We ran r2SCAN+rVV10 on monoclinic Th4OsBi3 (P2/c) and found that its shear elastic modulus is 32 GPa and its Young's modulus E is 83 GPa.
When orthorhombic ScInS3 (Fddd) is calculated with r2SCAN, the shear elastic modulus is 33 GPa and the Young's modulus E is 83 GPa.
When triclinic K4CuTeO6 (P-1) is calculated with r2SCAN+U, the shear elastic modulus is 29 GPa and the Young's modulus E is 73 GPa.
We ran r2SCAN+rVV10 on monoclinic NbTe2 and found that its shear elastic modulus is 26 GPa and its Young's modulus E is 65 GPa.
We ran r2SCAN on Cu2Nb4O11 (Cc) and found that its shear elastic modulus is 33 GPa and its Young's modulus E is 92 GPa.
When orthorhombic Tb2Ni3Si5 (Ibam) is calculated with r2SCAN, the shear elastic modulus is 86 GPa and the Young's modulus E is 215 GPa.
When orthorhombic Ca3AuGe3 (Pmmn) is calculated with r2SCAN, the shear elastic modulus is 29 GPa and the Young's modulus E is 74 GPa.
When rhombohedral NaBO2 (R-3c) is calculated with r2SCAN, the shear elastic modulus is 23 GPa and the Young's modulus E is 60 GPa.
We ran r2SCAN+rVV10 on tetragonal ordered ZnTe0.5Se0.5 (P-4m2) and found that its shear elastic modulus is 27 GPa and its Young's modulus E is 70 GPa.
We ran r2SCAN on triclinic Al11O15N (P1) and found that its shear elastic modulus is 128 GPa and its Young's modulus E is 322 GPa.
When monoclinic Ba4Au2O7 (P21/c) is calculated with r2SCAN+U, the shear elastic modulus is 39 GPa and the Young's modulus E is 101 GPa.
When orthorhombic Y2AuSi3 (Fmmm) is calculated with r2SCAN, the shear elastic modulus is 66 GPa and the Young's modulus E is 165 GPa.
We ran r2SCAN on Li2CdGeO4 (Pmn21) and found that its shear elastic modulus is 37 GPa and its Young's modulus E is 97 GPa.
When orthorhombic CaGe2O5 (Pbam) is calculated with r2SCAN, the shear elastic modulus is 92 GPa and the Young's modulus E is 234 GPa.
When orthorhombic Y2HfO5 (Pnma) is calculated with r2SCAN, the shear elastic modulus is 107 GPa and the Young's modulus E is 272 GPa.
When monoclinic BaY2F8 (C2/m) is calculated with r2SCAN, the shear elastic modulus is 38 GPa and the Young's modulus E is 99 GPa.
We ran r2SCAN+rVV10 on orthorhombic C3O6N8 (P21212) and found that its shear elastic modulus is 7 GPa and its Young's modulus E is 19 GPa.
When ZnScGaO4 (P2/m) is calculated with r2SCAN, the shear elastic modulus is 67 GPa and the Young's modulus E is 178 GPa.
We ran r2SCAN+rVV10 on monoclinic NbTe3 (P21/m) and found that its shear elastic modulus is 19 GPa and its Young's modulus E is 49 GPa.
When monoclinic FeAsSe (P21/c) is calculated with r2SCAN+rVV10, the shear elastic modulus is 115 GPa and the Young's modulus E is 271 GPa.
We ran r2SCAN on Mn3Pt5 (Cmmm) and found that its shear elastic modulus is 90 GPa and its Young's modulus E is 236 GPa.
When Fe3GaSi2 (P4/mmm) is calculated with r2SCAN, the shear elastic modulus is 145 GPa and the Young's modulus E is 364 GPa.
When MnCr2O4 (Fd-3m) is calculated with r2SCAN, the shear elastic modulus is 65 GPa and the Young's modulus E is 176 GPa.
When cubic KH (Fm-3m) is calculated with r2SCAN, the shear elastic modulus is 11 GPa and the Young's modulus E is 27 GPa.
When rhombohedral CdMn2SnO6 (R3) is calculated with r2SCAN, the shear elastic modulus is 63 GPa and the Young's modulus E is 166 GPa.
When rhombohedral La4Ti3O12 (R-3) is calculated with PBEsol, the shear elastic modulus is 77 GPa and the Young's modulus E is 201 GPa.
We ran r2SCAN on AgTaO3 (Pm-3m) and found that its shear elastic modulus is 102 GPa and its Young's modulus E is 266 GPa.
When monoclinic MnTiSe4 (P2/m) is calculated with r2SCAN, the shear elastic modulus is 15 GPa and the Young's modulus E is 37 GPa.
When orthorhombic VSO4 (Cmcm) is calculated with r2SCAN+U, the shear elastic modulus is 48 GPa and the Young's modulus E is 121 GPa.
We ran r2SCAN on monoclinic ThB2O5 (C2/c) and found that its shear elastic modulus is 38 GPa and its Young's modulus E is 97 GPa.
When MgCdSe2 (I-42d) is calculated with r2SCAN+rVV10, the shear elastic modulus is 16 GPa and the Young's modulus E is 43 GPa.
When ZnSnAs2 (I-42d) is measured, the Young's modulus is 97.7 GPa. When chalcopyrite ZnSnAs2 is calculated with r2SCAN+rVV10, the shear elastic modulus is 36 GPa and the Young's modulus E is 90 GPa.